compound & symmetry & case & theory & result \\
\hline
Al$_{3}$Cu$_{3}$Ni$_{2}$ & No. 189 & Al-site Ga, site fraction 1/9 & r²SCAN & substitution energy E$_{sub}$ 0.45 eV \\
ordered GaTe$_{0.5}$Se$_{0.5}$ & No. 186 & nanosheet, 1-layer slab & HLE16 & electron band mass 0.22 m0 \\
SnIn$_{2}$GeO$_{7}$ & No. 8 & - & GGA-PBEsol & reciprocal of the direction-averaged inverse hole effective mass 2.082 m0; energy relative to the composition-weighted average of In$_{2}$Ge$_{2}$O$_{7}$ and In$_{2}$Sn$_{2}$O$_{7}$ in their C2/m forms -6.768 meV per atom \\
Al$_{5}$PAsSb$_{3}$ & No. 160 & Al-site Ge (next to 3 P and 1 Sb), site fraction 1/20 & HISS & calculated energy gap between occupied and unoccupied states 0.000 eV \\